DFT results

orthorhombic Mg₈Au₂In₃ [Cmmm]
functional: r2SCAN
elastic constant (C11): 82.1 GPa
elastic constant (C12): 41.9 GPa
elastic constant (C13): 35.7 GPa
elastic constant (C22): 59.3 GPa
elastic constant (C23): 37.5 GPa
elastic constant (C33): 72.5 GPa

tetragonal LaSc₂Mg [P4mm]
functional: r2SCAN
volume: 28 Å³/atom

orthorhombic LiAg₃F₄ [Pmn2₁]
functional: r2SCAN shifted to the HSE06 gap
refractive index at 589 nm (along a): 1.85
refractive index at 589 nm (along b): 1.76
refractive index at 589 nm (along c): 1.83

CsCo2InCl8 [R-3]
functional: r2SCAN+U+rVV10
electrons per atom (filled shells, Cs 5p): 6.0
band centre from the valence band top (filled shells, Cs 5p): -6.14 eV
electrons per atom (filled shells, Co 3d): 7.2
band centre from the valence band top (filled shells, Co 3d): -3.04 eV
electrons per atom (filled shells, In 5s): 0.8
band centre from the valence band top (filled shells, In 5s): -7.14 eV

tetragonal Sr₄SeS₃ [P4/mmm]
functional: r2SCAN+rVV10
mean Bader charge (Sr): 1.52 e
mean Bader charge (Se): -1.49 e
mean Bader charge (S): -1.53 e

monoclinic SrOsO₃ [C2/m]
functional: r2SCAN
sizes of spin moments (with spin-orbit coupling, Os): 0.46 μB

tetragonal La₂MnRh₃P₄ [P-4m2]
functional: r2SCAN
mean Bader basin volume (La): 19.9 Å³
mean Bader basin volume (Mn): 12.3 Å³
mean Bader basin volume (Rh): 17.3 Å³
mean Bader basin volume (P): 17.2 Å³

CuAu6Zn5 [Cmmm]
functional: r2SCAN
volume: 15 Å³/atom